C10H6Cl6HgN2 [P-4b2, no. 117] by r2SCAN+rVV10 shifted to the HSE06 gap => long-wavelength index of refraction 1.82, high-frequency relative permittivity 3.31, refractive index at 589 nm 1.87, Δn(λ → ∞) 0.217, double refraction for 589 nm light 0.240, V_d 25
Ca1 Ga1 Rh1 [P4/nmm, no. 129] by r2SCAN => modulus of rigidity 36.4 GPa, Young's modulus E 90.7 GPa, Poisson's coefficient ν 0.25, crystal density 5.60 g cm⁻³, bulk modulus of elasticity 57.1 GPa, elastic anisotropy index Aᵁ 0.52